First-principles data

Compound	Space group	Theory	C_abs/V of a small sphere in water (400–700 nm) [μm²/μm³]	C_abs/V of a small sphere in water (700–1350 nm) [μm²/μm³]
hexagonal Al4Au6Ca	P-6m2	r2SCAN	18	3.2
tetragonal Pt4Pd5Sc4	I4/m	r2SCAN	13	4.9
monoclinic GaSr2Si2	C2/m	r2SCAN	13	9.2
PrRuSi	P4/nmm	r2SCAN	15	7.5
AlTa3N4	Pm-3m	r2SCAN	17	0.79
Sc8IrPd2	C2/m	r2SCAN	18	5.6
monoclinic Au2Cu3Sc4	C2/m	r2SCAN	22	6.8
Ti8Ga2C3N3	P-3m1	r2SCAN	16	4.5